a Ga dangling bond (backed by three As) with added H near the interface of HfO2 on GaAs(110), 0.9 Å into the GaAs from interface 1, the upper (110) face of GaAs against HfO2; hybrid DFT (HSE06) (remark: one site in one model; a lower structure may be missing; not checked against measurements); E_b(H) at constant q = 0 (vs. free H atom, E_b > 0 means bound) 3.09 eV; energy released on binding a free H atom when E_F lies at the top of the GaAs valence band 2.07 eV; hydrogen binding energy referenced to the isolated atom (Fermi energy at the center of the GaAs bandgap, positive if favorable) 2.69 eV; energy gain on capture of a neutral H atom from vacuum (Fermi level at the GaAs conduction-band minimum, positive if exothermic) 2.92 eV
an O vacancy with added H near the interface of amorphous Al2O3 on amorphous SiO2, 1.2 Å into the amorphous Al2O3 from interface 1; hybrid DFT (HSE06) (remark: one site in one model; not checked against measurements); E_b(H) at constant q = +1 (vs. free H atom, E_b > 0 means bound) 3.67 eV; E_b(H) at constant q = 0 (vs. free H atom, E_b > 0 means bound) 2.05 eV; energy gain on capture of a free H atom (positive if bound), Fermi level at the a-Al2O3 conduction band minimum 3.93 eV
a Si vacancy with added H near the interface of SiO2 on the polar faces of 4H-SiC, 3.2 Å into the 4H-SiC from interface 1, the Si face, (0001), of 4H-SiC against SiO2; HISS (remark: one site in one model; the defect moves or rebonds away from this site; a broken-symmetry spin state; not checked against measurements); E_b(H) at constant q = 0 (vs. free H atom, E_b > 0 means bound) 4.82 eV
magnesium substituting for zinc together with added hydrogen near the amorphous HfO2/amorphous InGaZn4O7 interface, 2.3 Å into the amorphous InGaZn4O7 from interface 1; hybrid DFT (HSE06) (remark: one site in one model; not checked against measurements); H binding energy with E_F at the valence band edge of a-InGaZn4O7 (free-atom reference, positive = bound) 5.55 eV; E_b(H) at E_F = midgap of a-InGaZn4O7 (vs. free H atom, E_b > 0 means bound) 4.31 eV; energy gain on capture of a free H atom (positive if bound), Fermi level at the a-InGaZn4O7 conduction band minimum 3.07 eV
O vacancy with added H near the interface of orthorhombic Hf0.5Zr0.5O2(100) on amorphous SiO2, 0.3 Å into the orthorhombic Hf0.5Zr0.5O2 from interface 1; hybrid DFT (HSE06) (remark: one site in one model; not checked against measurements); E_b(H) at constant q = +1 (vs. free H atom, E_b > 0 means bound) 3.57 eV; E_b(H) at constant q = 0 (vs. free H atom, E_b > 0 means bound) 1.66 eV
W on Ga's site with added H near the interface of amorphous HfO2 on amorphous InGa3Zn2O8, 4.0 Å into the amorphous InGa3Zn2O8 from interface 1; HISS (remark: one site in one model; includes a wider rearrangement of the stack; not checked against measurements); H binding energy with E_F at the valence band edge of a-InGa3Zn2O8 (free-atom reference, positive = bound) 6.44 eV; E_b(H) at E_F = midgap of a-InGa3Zn2O8 (vs. free H atom, E_b > 0 means bound) 4.53 eV; energy gain on capture of a free H atom (positive if bound), Fermi level at the a-InGa3Zn2O8 conduction band minimum 2.12 eV
a Ga dangling bond (backed by two Sb and one O) with added H near the interface of Al2O3 on Ga-terminated GaSb(001), 0.0 Å into the GaSb from interface 1, the upper cation-terminated (001) face of GaSb against Al2O3; HISS (remark: one site in one model; a lower structure may be missing; not checked against measurements); E_b(H) at constant q = 0 (vs. free H atom, E_b > 0 means bound) 3.04 eV; energy released on binding a free H atom when E_F lies at the top of the GaSb valence band 2.38 eV; hydrogen binding energy referenced to the isolated atom (Fermi energy at the center of the GaSb bandgap, positive if favorable) 2.82 eV; energy gain on capture of a neutral H atom from vacuum (Fermi level at the GaSb conduction-band minimum, positive if exothermic) 2.63 eV
Si dangling bond (backed by two O and one Ge) with added H near the interface of SiO2 on Ge(001), 1.1 Å into the amorphous SiO2 from interface 2; HISS (remark: one site in one model; a nearby site is lower; a lower state of another sort isn't counted; a lower structure may be missing; the same calculation in HSE06 missed its lab check); E_b(H) at constant q = 0 (vs. free H atom, E_b > 0 means bound) 3.87 eV